formula, symmetry, system, method, remark, result, observed
Mg3Cd3S4Te2, Cm, "neutral magnesium self-interstitial, 36-atom simulation cell", DD-r2SCANH, doubtful: a label or description may not fit the structure that was computed, calculated maximum gap around the Fermi energy 0.836 eV; calculated HOMO-LUMO energy gap ΔE_HL 0.720 eV, -
MgPdF6, R-3, "Na substituting for Mg, 1 in 4", GGA-PBEsol, -, calculated maximum gap around the Fermi energy 1.607 eV; calculated HOMO-LUMO energy gap ΔE_HL 0.000 eV, -
Li2Ti3O7, P21/m, "substitutional indium impurity at the titanium site (site 3 of 3), site fraction 1/12", GGA-PBEsol, -, calculated maximum gap around the Fermi energy 2.831 eV; calculated HOMO-LUMO energy gap ΔE_HL 0.204 eV, -
paraelectric SnPS3, -, "substitutional selenium impurity at the phosphorus site, site fraction 1/8", HISS, "doubtful: the cells may differ in a second way, such as a distortion that only some of them made, so their differences needn't come from the stated change", calculated maximum gap around the Fermi energy 1.524 eV; calculated HOMO-LUMO energy gap ΔE_HL 1.524 eV, -
CuBO2, I-42d, "In substituting for B, 1 in 10", GW (G0W0@r2SCAN), -, calculated maximum gap around the Fermi energy 1.621 eV; calculated HOMO-LUMO energy gap ΔE_HL 1.621 eV, -
GdInO3, P63cm, -, PBE0, -, calculated maximum gap around the Fermi energy 4.131 eV; calculated HOMO-LUMO energy gap ΔE_HL 4.131 eV; max. atomic spin moment m_s 6.940 μB, -
Mg2Zn3Se4Te, R3m, "neutral antisite tellurium on the selenium sublattice (site 4 of 4), 40-atom simulation cell", HSE, -, calculated maximum gap around the Fermi energy 1.611 eV; calculated HOMO-LUMO energy gap ΔE_HL 1.611 eV, -
ZrS2I2, -, isolated sheet, HSE12, -, calculated maximum gap around the Fermi energy 2.721 eV; calculated HOMO-LUMO energy gap ΔE_HL 2.721 eV, -
Ga3AlP3As, Pmm2, -, HSE, -, calculated maximum gap around the Fermi energy 2.170 eV; calculated HOMO-LUMO energy gap ΔE_HL 2.170 eV, -
BaPb2C2O6F2, R-3m, "substitutional indium impurity at the lead site, site fraction 1/8", rVV10, -, calculated maximum gap around the Fermi energy 2.199 eV; calculated HOMO-LUMO energy gap ΔE_HL 0.401 eV, -
Pb3SnS2Se2, P-1, "substitutional bismuth impurity at the lead site (next to 4 S and 2 Se), site fraction 1/12", HSE, -, calculated maximum gap around the Fermi energy 0.355 eV; calculated HOMO-LUMO energy gap ΔE_HL 0.000 eV, -
chalcopyrite AgAlSe2, -, "substitutional tantalum impurity at the silver site, site fraction 1/10", r²SCAN, -, calculated maximum gap around the Fermi energy 1.369 eV; calculated HOMO-LUMO energy gap ΔE_HL 0.000 eV, "undoped AgAlSe2 (chalcopyrite, I-42d): band gap 2.55 eV"
ScInS3, -, "La substituting for Sc in a sheet, 1 in 4", SCAN, -, calculated maximum gap around the Fermi energy 2.340 eV; calculated HOMO-LUMO energy gap ΔE_HL 2.340 eV, -
TiSi2C3, P3m1, "Zr substituting for Ti, 1 in 9", HSE, -, calculated maximum gap around the Fermi energy 1.796 eV; calculated HOMO-LUMO energy gap ΔE_HL 1.796 eV, -
Hf2Sn2S7Se, P3m1, "Pb substituting for Sn (next to 6 S), 1 in 6", Hartree-Fock, -, calculated maximum gap around the Fermi energy 6.757 eV; calculated HOMO-LUMO energy gap ΔE_HL 6.757 eV, -
SrTaNO2, I4cm, -, HSE, -, calculated maximum gap around the Fermi energy 2.815 eV; calculated HOMO-LUMO energy gap ΔE_HL 2.815 eV, "SrTaNO2 (perovskite, I4/mcm): optical gap 2.1 eV (powder, from absorption onset wavelength, diffuse reflectance)"
Ba2P7Br, P21/m, "I substituting for Br, 1 in 4", DD-r2SCANH, -, calculated maximum gap around the Fermi energy 2.679 eV; calculated HOMO-LUMO energy gap ΔE_HL 2.679 eV, -
NbOBrI2, C2, "neutral Br vacancy, 30-atom cell", PBE0, doubtful, calculated maximum gap around the Fermi energy 1.117 eV, -
InGa2Sb3, P3m1, -, HSE, -, calculated maximum gap around the Fermi energy 0.219 eV; calculated HOMO-LUMO energy gap ΔE_HL 0.219 eV, -
Al6BP7, R3m, "neutral phosphorus-site vacancy (site 6 of 7), 42-atom simulation cell", DSH, -, calculated maximum gap around the Fermi energy 1.029 eV; cell spin magnetic moment 1 μB; max. atomic spin moment m_s 0.198 μB, -
α-PbO2, Pbcn, "substitutional yttrium impurity at the lead site, site fraction 1/8", PBE0, -, calculated maximum gap around the Fermi energy 0.517 eV; calculated HOMO-LUMO energy gap ΔE_HL 0.517 eV; cell spin magnetic moment 1 μB; max. atomic spin moment m_s 0.374 μB, "undoped PbO2 (β, P42/mnm): optical gap 1.7 eV"
Hg4Zn3Te7, Cm, "substitutional copper impurity at the mercury site (site 4 of 4), site fraction 1/12", HSE, -, calculated maximum gap around the Fermi energy 0.523 eV; calculated HOMO-LUMO energy gap ΔE_HL 0.000 eV, -
MgCu2SiS3Se, Cm, "substitutional chlorine impurity at the sulfur site (site 1 of 2), site fraction 1/15", r2SCAN+D4, -, calculated maximum gap around the Fermi energy 0.969 eV; calculated HOMO-LUMO energy gap ΔE_HL 0.969 eV, -
Cd2Zn2Se3Te, Cm, "substitutional bromine impurity at the selenium site (site 1 of 6), site fraction 1/12", LDA, -, calculated maximum gap around the Fermi energy 0.344 eV; calculated HOMO-LUMO energy gap ΔE_HL 0.000 eV, -